Simulation summary

[r2SCAN] Na2PdC2 (P-3m1), B substituting for C, 1 in 12: lattice constant a = 4.460 Å, lattice constant c = 5.271 Å, mean distance from the doped site to its nearest neighbour = 1.395 Å, change in volume per atom = 1.627 %
[PBEsol] cubic AgLi2Sn (Fm-3m) (remark: doubtful): density of states within about 0.4 eV of the Fermi level = 0.275 states/eV per atom
[PBE+D3(BJ)] hexagonal ordered NbS1.5Se0.5 (P-6m2), neutral Nb-site vacancy (site 1 of 3), 36-atom cell (remark: doubtful): density of states within about 0.4 eV of the Fermi level = 0.697 states/eV per atom
[PBEsol] tetragonal LaOSbZn (100) surface (P4/nmm), 4.2 Å film: electron affinity = 3.0 eV
[PBE] monoclinic HfO4Si (P21/c): shortest distance between two atoms = 1.754 Å
[PBEsol] Sn5Si7 (P1), neutral Si vacancy (site 1 of 7), 24-atom cell: mean outward shift of the defect site's first shell of neighbours = -0.422 Å, largest shift of a host atom = 1.604 Å
[BLYP] rhombohedral C5Si3W2 (R3m), Si-site In (site 2 of 3), 1 in 12 (remark: doubtful: it includes the strain energy of another functional's geometry): substitution energy = 3.1 eV
[MEAM (force field)] wurtzite AlN (P63mc), (10-10) surface, 16.2 Å film: surface energy = 1.6 J/m²
[PBE] cubic Cu (001) surface (Fm-3m), 8.9 Å film (remark: doubtful: it includes the strain energy of another functional's geometry): surface energy = 1.4 J/m² [experiment: Cu (Fm-3m): mean surface energy = 1.65 J/m² (solid-vapor)]
[PBEsol] chalcopyrite CuGaSe2, Se-site Cl, 12.5% Cl: calculated gap between filled and empty levels = 0.000 eV
[PBE] tetragonal HfS2 (I-42d), Hf-site Al, 25% Al: net spin moment of the cell = 1 μB, largest spin moment on one atom = 0.237 μB
[PBE] CoNiSi4 (C2/m), (001) surface, 12.9 Å film: work function = 5.0 eV
[PET-OMAD-S (machine-learned potential)] cubic Al2Pd (Fm-3m): formation energy = -0.6 eV per atom
[r2SCAN] hexagonal CV (11-20) surface (P-6m2), 9.8 Å film (remark: doubtful: it includes the strain energy of another functional's geometry): surface energy = 2.9 J/m² [experiment: CV (Fm-3m): mean surface energy = 1.35 J/m²]
[RPBE] orthorhombic CoNi2Si6 (001) surface (Immm), 11.3 Å film: density of states within about 0.2 eV of the Fermi level = 0.219 states/eV per atom
[PBEsol] orthorhombic Ru2Si (001) surface (Pnma), 3.7 Å film: surface energy = 2.8 J/m²